Simulation summary

We ran MS1 on Pt2 S1 Se1 Sn1 Te4 (space group #8) (remark: doubtful: it includes the strain energy of another functional's geometry) and found that its enthalpy of mixing ΔH_mix from the Cm end members SnPt2SSe5 and SnPt2STe5 is -3.044 meV/atom. When D022 titanium trialuminide is calculated with HSE06, the N(E) within ~0.4 eV of EF is 0.343 states/eV per atom. When Cl substituting for N (next to 2 Hf, 1 Nb and 3 Zr) in HfZr2NbN4 (space group P2/m) (1 in 16) is calculated with PBEsol, the N(E) within ~0.4 eV of EF is 0.358 states/eV per atom. We ran LDA on a (010)-oriented Al4 As3 In1 P2 surface (space group #8) (4.0 Å film) (remark: doubtful: it includes the strain energy of another functional's geometry) and found that its E_surf is 0.75 J/m^2. We ran r2SCAN+rVV10 on intermetallic Ni3CuSn3 (space group #8) and found that its average volume per atom is 16.1 Å3/atom. We ran HSE06 on zinc indium sulfide (space group #111) and found that its electron effective mass m* is 0.21 m_0. We ran r2SCAN+rVV10 on a (11-20)-oriented Ga1 I1 O6 Pb1 surface (space group #149) (7.8 Å film) and found that its E_surf is 1.27 J/m^2. When a neutral P-site vacancy in barium scandium phosphide Ba2ScP2 (space group #15) (30-atom cell) is calculated with BLYP, the N(E) within ~0.4 eV of EF is 0.751 states/eV per atom. When a (010)-oriented As1 Ga1 In1 N1 surface (space group #8) (5.5 Å film) is calculated with HSE06 (remark: doubtful: it includes the strain energy of another functional's geometry), the E_surf is 0.41 J/m^2. When the strontium lead zirconium fluoride Sr2PbZr3F18 (space group #71) is calculated with r2SCAN, the mean bond length at the Pb site for 6-fold coordination is 2.445 Å. We ran r2SCAN on Si incorporated on the N sublattice (site 3 of 4) in yttrium scandium indium nitride Y6ScInN8 (space group #10) (1 in 16) and found that its theoretical occupied-unoccupied gap is 0.127 eV. When a (11-20)-oriented S1 Sc2 Te1 surface (space group #160) (7.5 Å film) is calculated with WC, the N(E) within ~0.2 eV of EF is 0.818 states/eV per atom.